Formula	Symmetry	Case	Method	Remark	Result	observed
Mg2SrCs2S4	C2/m, #12	+1.6% isotropic strain within the (001) plane	HSE06	without LO-TO splitting	highest Γ-point phonon frequency 383 1/cm	-
WCrSi2C4	P3m1	on the lattice of WMoSi2C4	vdW-DF-cx	-	computed E_gap 0.00 eV	-
AlPOTe3	P1, #1	-	HSE06	-	computed E_gap 1.42 eV	-
ordered Sr0.5Ca0.5O	R-3m, #166	-4.5% isotropic strain within the (11-20) plane	r²SCANh	-	computed E_gap 4.49 eV	-
rock-salt HfN	-	-2.4% [111] uniaxial strain	r2SCAN	-	lattice parameter along the a axis 4.512 Å; volumetric mass density 13.93 g cm⁻³; mean nearest-neighbour distance 2.256 Å; shortest bond length from Hf to its first coordination sphere 2.256 Å; maximum first-shell bond length around hafnium 2.256 Å; mean strain normal to the load axis 0.732 %	unstrained HfN (NaCl type, Fm-3m): a = 4.5 Å; unstrained HfN (cubic, Fm-3m): density 13.8 g/cm³ (298 K)
Sc2Cu2STe3	C2, #5	-	HSE06	-	computed min. direct gap 1.090 eV	-
NaK2P	F-43m, #216	-	PBEsol	-	E_form -0.22 eV per atom	-
BaPdZn2	R-3m	-	HISS+SOC	-	V/N 24.7 Å^3/atom	-
SnCr2NiO6	R3, #146	-	PBEsol	-	maximum local spin moment 2.506 Bohr magnetons	-
Al2Zn4Ag	C2/m, #12	same cell size and shape as MgZn4Al2	HSE06	doubtful	N(E) within ~0.2 eV of EF 0.310 states/eV per atom	-
Cd3LiRbO4	Cm, #8	-	SevenNet-l3i5+D3(BJ) (machine-learned potential)	-	frequency of the lowest Γ-point optical mode (negative values denote imaginary frequencies) 56.40 1/cm	-
RuLa3Sb	Pm-3m, #221	-	r2SCAN	-	N(E) within ~0.2 eV of EF 0.831 states/eV per atom	-
Mo2W3Ta	Cmm2, #35	-	r2SCAN	-	V/N 16.1 Å^3/atom	-
MoWSnS6	Cm, #8	+2% [010] uniaxial strain	rVV10	-	V/N 20.7 Å^3/atom	-
CuZr2Ge	P4/mmm, #123	-	PBEsol	without LO-TO splitting	highest Γ-point phonon frequency 258 1/cm	-
PbSr3Se4	P4/mmm, #123	-	PBEsol	doubtful	static dielectric constant ε0 38.1	-